r2SCAN-D4/SMD//B3LYP-D4 gives the aqueous cleavage of the Si-O bond of Si(OH)3-OAl(OH)3⁻ (a cluster model of a silicate of Al) by F⁻ (3 additional explicit H₂O, etchant at 1 mol L⁻¹, associative reaction path) (remark: this method missed its lab check; continuum solvation is poor at so high a charge; the metal has fewer neighbors than in many solids, so may react far more easily than its film; the metal may hold too few waters; forms with a further bridge, which can be much lower, were left out) a Δ‡G at 25 °C (greatest increase from the reactants or any preceding local minimum) of 86.1 kJ/mol and a log₁₀(k_TST/s⁻¹) per bond (25 °C, [etchant] = 1 M) of -2.3.
HSE06-D3(BJ)//r2SCAN+rVV10 gives the etch step (*N)2(*NH)SiF + H2O(g) → (*N)2SiF(OH)···*NH2 (H2O adding across the Si-N back bond (to *NH)) on OH/NH-terminated β-Si3N4(0001) (6.0 OH/nm², 6.0 NH/nm²) (computational cell spanning 1.50 nm² in the surface plane) (remark: r2SCAN+rVV10 missed its lab check on barriers; the surface is metastable, as it has a lower form) a forward barrier from the adsorbed state of 1.92 eV, a ΔE_TS vs. isolated reactants of 1.37 eV and a reverse activation energy of 0.70 eV.
HSE06 on r2SCAN geometries predicts that an O atom (bonded to 2 In, 1 Ga and 1 Zn; to 2 In and 1 Ga without the defect; 2.85 Å from the defect) at an O vacancy holding one H (charge +1; as H on metal; the missing O was bonded to 2 Ga and 1 Zn; nearest metals Ga at 1.7 Å, Zn at 1.8 Å, Ga at 2.8 Å, Zn at 3.4 Å and Ga at 3.7 Å) in amorphous InGaZnO4 of low density (5.24 g/cm³) (remark: such values missed their lab check; a learned potential made the glass; the structure isn't a minimum in HSE06; includes a lasting rearrangement of the glass) has a NQCC C_Q for ¹⁷O of -2.62 MHz.
rev-vdW-DF2 gives the reaction CH2CH(O)CHCH* + O* → CH2CH(O)CHC* + OH* on Ir(111) a C-H separation at the saddle point for the dissociating bond of 1.36 Å, a transition-state H–O distance for the bond being formed of 1.31 Å, a transition-state imaginary-mode wavenumber with immobile slab atoms, sign dropped of 1589 1/cm, a net charge on the adsorbate at the saddle point (Bader partitioning) of -1.34 e and a ZPE correction to the forward barrier of -0.14 eV.
HSE06 ΔSCF on r2SCAN+rVV10 geometries predicts that a surface Si atom (bonded to 2 F and 2 O; 1.3 Å below the surface's top heavy atom; one of 7 alike) of α-quartz SiO2(0001) with 9.7 F per nm² (remark: its lab check passed, but had no case like this) has a Si 2p3/2 BE (vs. E_vac, one-point calibration to experiment) of 110.45 eV and a ΔBE(Si 2p3/2) vs. the substrate peak of 0.69 eV.
HSE06 on r2SCAN+rVV10 geometries predicts that layered hexagonal AlN alloyed with Mg and Ti (8.33% and 8.33% of the cation sublattice, respectively), flat layers imposed (zero pressure, one Al40Mg4Ti4N48 SQS) (remark: this method missed its lab check) has a calculated E_gap (counting any defect levels) of 2.5 eV.
PBE0-D3(BJ)//ωB97X-D3(BJ) gives the BBrI⁺ + I + 2e⁻ channel in electron ionization of gaseous BBrI2 (remark: not checked against measurements) a thermodynamic threshold energy at 0 K of 10.39 eV.
PBE0-D3(BJ)//ωB97X-D3(BJ) predicts that the gas-phase dissociation AlCl(NMe2) → AlCl + NMe2 (remark: not checked against measurements) has a bond dissociation energy at 0 K of 1.92 eV.
RPBE ΔSCF on r2SCAN+rVV10 geometries predicts that a surface Al atom (bonded to 6 Ni and 4 Al, and to Ga of the adsorbate; 0.1 Å above the adsorbate-free surface's top heavy atom) beside intact adsorbed GaEt3 on pristine NiAl(110) (adsorption density 1.08 nm⁻²) (remark: its lab check passed, but had no case like this; at best metastable, as a reacted form is lower) has a ΔBE(Al 2p3/2) vs. the substrate peak of 0.33 eV.
r2SCAN+rVV10 predicts that a free-standing (001) slab of tetragonal (P42/nmc) ZrO2 with 6 cation layers (hkl in the 3.6 × 3.6 × 5.2 Å cell setting, 1×2 surface supercell, pristine surfaces) (remark: not checked against measurements) has a mean bond distance from surface O to its 2 nearest-neighbor cations of 2.03 Å, a mean QTAIM charge of surface O with 2 nearest-neighbour cations of -1.27 e, a mean bond distance from surface O to its 4 nearest-neighbor cations of 2.25 Å and a mean QTAIM charge of surface O with 4 nearest-neighbour cations of -1.34 e.
PBE0-D3(BJ)/SMD//B3LYP-D4 with no outer waters predicts that the aqueous-phase conversion of [Ga(H2O)6]³⁺ to [Ga(H2P2O7)(H2O)4]⁺ by uptake of H2P2O7²⁻ and loss of 2 H2O (ligand, in any protonation state: pyrophosphate) (remark: the same calculation in ωB97M-V/SMD missed its lab check; the method's mean absolute error on like measurements is 8.8 log units) has a base-10 logarithm of the binding constant K at 25 °C of 21.3.
HSE06+D3(BJ)//r2SCAN+rVV10 predicts that the Mo_2 cluster on a 1T-PtSe2 monolayer (most stable configuration found, no reaction with the surface) (remark: the same calculation in r2SCAN+rVV10 missed its lab check; rests on an intact structure that is metastable against reacting with the surface; the program warned about an electronic state) has a cluster binding energy per atom vs. separated adatoms on the surface (positive = bound) of 0.73 eV and an energy to remove one atom from the cluster as an isolated adatom of 1.45 eV.
RPBE//r2SCAN+rVV10 predicts that the reaction SiH2Cl2(g) → SiHCl2* + H* (dissociative adsorption; SiHCl2 goes to the C atom and H to the Si atom) at an atom of a step's edge and a top atom bonded to it (bare C and bare Si) on bilayer-stepped 4H-SiC(0001), otherwise H-saturated (cell cross-section 2.62 nm² parallel to the surface) (remark: r2SCAN+rVV10 missed its lab check on barriers) has an E_a (relative to the adsorbed state) of 0.24 eV, an energy of the transition state above the separated reactants of 0.37 eV, a reverse activation energy of 1.84 eV and an overall activation energy, largest rise from any state to a later one of 0.37 eV.
optB88-vdW//rev-vdW-DF2 gives the elementary step Rh(CH2CHCH)(CO)2* + * → Rh(CO)2* + CH2CHCH* on Rh(211) (remark: the same calculation in rev-vdW-DF2 missed its lab check) a forward barrier E_a,fwd, referenced to the adsorbed reactant of 0.37 eV.
optB86b-vdW on r2SCAN geometries gives vacancy-assisted Ti migration in Re (P6_3/mmc, no. 194) (replacing rhenium, with a rhenium-site vacancy as its partner) (remark: not checked against measurements) a 3D migration barrier of 1.62 eV, a highest saddle-point energy for solute jumps, relative to the most stable solute–vacancy pair of 0.30 eV and a binding energy of the solute–vacancy pair (positive values mean binding) of 0.19 eV.
RPBE gives interstitial Si (Si_i) in Ru2Si (Pnma, no. 62) (remark: the same calculation in r2SCAN missed its lab check on diffusion in compounds; a lower path may exist) an activation energy for diffusion along c (formation + migration), stoichiometric crystal at 300 °C of 3.64 eV.